First-principles data

orthorhombic In2Ga3Al2Sb7 in No. 44 was studied in HSE12, where its computed largest gap near EF equals 1.050 eV and its computed E_LUMO − E_HOMO equals 1.050 eV.